First-principles data

With transition-state theory on rev-vdW-DF2//r2SCAN+rVV10, we obtain for the reaction OH* + aniline → NHPh* + H2O on amorphous SiO₂ film surface with an areal OH density of 4.1/nm² (supercell area 1.45 nm², p_gas = 10 Pa) (remark: this method missed its lab check on sticking probabilities; one patch of a glass that a learned potential made; the slab has a lower form) a Arrhenius activation energy of the reaction from the adsorbed state (250 °C) of 1.60 eV, a log10 of the rate constant of the reaction from the adsorbed state in s⁻¹ (250 °C) of -3.5, a log10 of the reverse rate constant in s⁻¹ (250 °C) of 11.8 and a log10 of the reaction probability per collision (250 °C) of -12.0. With r2SCAN+rVV10, we obtain for an inhibitor layer of hexafluoroacetylacetone (enol) (bound by Hhfac + NH2* → C5HO2F6* + NH3) on a-Si₃N₄ with 4.3 NH₂/nm² and 4.3 NH/nm² (in-plane cell area 1.16 nm², areal density of 0.9 molecules/nm²) (remark: one patch of a glass that a learned potential made; the slab has a lower form) a fraction of the surface covered by the molecules' van der Waals spheres of 0.35, a diameter of the widest opening of 6.3 Å and a mean height of the molecules' top atoms above the surface of 3.8 Å. Calculations on C at the [1-10]-tilt Σ11 (113) symmetric grain boundary in fcc Cu (interstitial impurity, 3.14 impurity atoms per nm²) with r2SCAN + Landauer transport (remark: this method missed its lab check on pure metals' clean boundaries) yield a specific resistance added to the clean boundary's of 0.38 fΩ m², a specific resistance of 0.445 fΩ m², a mean electron reflection probability of 33.5 % and a Landauer conductance per area of 0.7529 ×10¹⁵ S/m². With rev-vdW-DF2, we obtain for the fragmentation of cyclo[C(CH₂CH₃)(SiH₂)CHCHCHCH] into ethylcyclopentadienyl and SiH₂ (all species adsorbed) on the Ru/Si-terminated (110) plane of RuSi in its CsCl-type phase a C-Si distance in the transition state (breaking bond) of 2.86 Å, a magnitude of the transition state's imaginary frequency (rigid slab) of 118 cm-1, a net Bader charge on the adsorbate in the transition state of 0.11 e and a zero-point correction to the forward barrier of -0.07 eV. Calculations on the reaction SiI3OC(CH3)(CHC(CH3)(O))* → SiI2OC(CH3)(CHC(CH3)(O))* + I* on Si-terminated CoSi2(111) with harmonic transition-state theory on RPBE//rev-vdW-DF2 yield a log10 of the backward rate constant in s⁻¹ (300 °C, per site at unit coverages) of -4.0 and a log10 of the reaction probability per collision from the gas (300 °C) of -18.4. Calculations on the elementary step MoO₂Br₂* + * → MoO₂Br* + Br* on Mo(110) with optB88-vdW//rev-vdW-DF2 (remark: this method puts whole depositions too far uphill) yield a reaction energy (each species adsorbed separately) of -0.24 eV. With DFT (r2SCAN), we obtain for F-43m GaAs containing 3.4×10²⁰ cm⁻³ of Ge_As defects (1.56% of As sites) (periodic neutral impurities, r2SCAN lattice of the undoped host, spin-orbit coupling neglected) (remark: not checked against measurements) an energy of the conduction valley at L relative to the band edge (undoped host) of 0.410 eV and a change on doping in the energy of the conduction valley at L relative to the band edge of -0.010 eV. Calculations on the gas-phase reaction GaBr3(NH2Me) → GaBr3 + MeNH2 with PBE0-D3(BJ) (remark: this method missed its lab check) yield a bond dissociation enthalpy at 298 K of 138.4 kJ/mol and a reaction entropy at 298 K and 1 bar of 155 J/(mol K). Calculations on orthorhombic RhSi (single-crystalline, (110) top surface, in-plane current with I ⟂ [1-10], specularity parameter p = 0 at all surfaces) with r2SCAN + a Boltzmann size-effect model (remark: not checked against measurements; its bulk resistivity comes from a calculation that missed its lab check) yield a square-wire resistivity at 295 K (5 nm wide) of 120 μΩ cm, a square-wire resistivity at 295 K (10 nm wide) of 93.9 μΩ cm and a square-wire resistivity at 295 K (20 nm wide) of 80.9 μΩ cm. Calculations on a two-atom system of uncharged Na and Pb in free space (lowest state found, head-on (180° c.m. scattering), c.m. energies) with scalar-relativistic r2SCAN (remark: not checked against measurements; lacks spin-orbit coupling, which matters here) yield a distance of closest approach (at 1 eV) of 2.081 Å, a distance of closest approach (at 3 eV) of 1.901 Å, a distance of closest approach (at 10 eV) of 1.612 Å, a distance of closest approach (at 30 eV) of 1.328 Å and a distance of closest approach (at 100 eV) of 1.043 Å. With r2SCAN with HSE06 band edges, we obtain for As substituting for O (AsO) in cubic Y₂O₃ (Ia-3) (remark: such peaks were too low in GaN; this method missed its lab check on levels) an emission peak if radiative (hole capture at charge -1) of 2.41 eV. Calculations on the complex formed by F substituting for C and interstitial O (F_C–Oᵢ) in 4H-SiC (4H polytype, charge 0, spin 1/2, on the quasi-cubic site of C, about Cs symmetry, nucleus: Si with 4 C at 1.88 to 1.89 Å, 2.91 Å from the atom with the most spin, mean of 2 alike) with DD-PBE0 on HSE06 geometries (remark: probably depends on the cell's size; the isotropic part lacks core polarization) yield an isotropic ²⁹Si hyperfine coupling a of -15.5 MHz and an axial ²⁹Si hyperfine coupling b (A∥ = a + 2b) of -0.20 MHz. Calculations on the gas-phase dissociative electron attachment e⁻ + CS2 → CS⁻ + S with r2SCAN-D4//ωB97X-D3(BJ) (remark: not checked against measurements) yield a thermochemical threshold energy at 0 K of 4.76 eV. With optB88-vdW//rev-vdW-DF2, we obtain for the elementary step SiC(CH₃)(NCH₃)₂* → Me-amd* + Si* on Ru(10-11) (Me-amd = N,N'-dimethylacetamidinate) (Me-amd: N,N'-dimethylacetamidinate) (remark: not checked against measurements) a reaction energy (each species adsorbed separately) of -1.48 eV. With RPBE//rev-vdW-DF2, we obtain for SiHI(ads) → SiH(ads) + I(ads) on Ni-terminated δ-Ni₂Si(100) (axes b < a < c) (remark: not checked against measurements) a reaction energy (each species adsorbed separately) of -0.45 eV. With ωB97X-D3(BJ), we obtain for gaseous SrMe⁻ (singlet, anion of: methylstrontium) a Hirshfeld charge on the Sr atom of -0.42 e and a Hirshfeld charge on the methyl ligand of -0.58 e.